Crystal; Space group; Case; Method; Result
GaIn3Sb4; P-4m2, no. 115; Mg_Ga, sublattice concentration 1/4; HSE; "computed widest gap near the Fermi level 0.386 eV; computed gap between filled and empty levels 0.000 eV"
AgCl6Na2Tl; R3, no. 146; -; r²SCAN; "lattice constant a 6.885 Å; lattice constant c 18.40 Å"
Cs6RbKAu4P4; Cm; -; MS-B86bl; mean electron mass 0.46 m_e
BiTaO4; P-1; Ru substituting for Bi (site 2 of 2), 1 in 4; LDA; computed gap between filled and empty levels 0.186 eV
BiNa2Rb; Fm-3m, no. 225; -; TASK; computed band gap 1.93 eV
RhCo; P4/mmm; (110) surface, 9.2 Å film; HISS; computed band gap 0.00 eV
D024 Pd3Zr(0001) surface; -; film 11.5 angstroms in thickness; r²SCAN; surface energy 1.79 J/m2
Co2Rh3Ru(11-20) surface; P3m1, no. 156; film 5.3 angstroms in thickness; HSE; work function 4.31 eV